With mBEEF, we obtain for trigonal SrSiVSbO8 in P3, #143 (remark: doubtful) a hole effective mass (harmonic mean over directions) of 3.186 m0. With DFT (r2SCAN), we obtain for tetragonal TiRu5CoAl5 in I-4m2, #119 a density of states within about 0.4 eV of the Fermi energy of 0.632 states/eV per atom. With WC, we obtain for orthorhombic ordered Zn0.6Hg0.4S0.8Te0.2 in Imm2, #44 (remark: doubtful: it includes the strain energy of another functional's geometry) a ΔE_f of -0.57 eV/atom. Calculations on rhombohedral Cr6AgSe8 in R-3, #148 (on the lattice of Mo6AgSe8) with HSE03+SOC yield a computed band gap E_g of 0.00 eV.